First-principles data

r²SCAN predicts that Nb2CaO6 (space group C2/m) (-0.5% (001) biaxial strain) has a longest distance from O to its first shell of neighbours of 2.231 Å and a strain normal to the (001) plane of 0.504 %.
GGA-PBEsol predicts that Zr2TiAu (space group P42/mmc) has a lowest optical phonon at the zone centre (negative if imaginary) of 85.13 cm⁻¹, a resistivity from phonons at 300 K (in the basal plane) of 49.90 μΩ cm, a resistivity from phonons at 300 K (along c) of 50.27 μΩ cm, an electron-phonon coupling constant λ of 0.599 and an electrons' mean free path at 300 K of 3.103 nm.